Simulation summary

Crystal, Symmetry, Case, Method, Density of states within about 0.4 eV of the Fermi level [states/eV per atom]
Pd4In3, R-3, "Sn substituting for In, 1 in 12", r2SCAN meta-GGA, 0.327
TiSi2, C2/c, -, HSE06 hybrid DFT, 0.216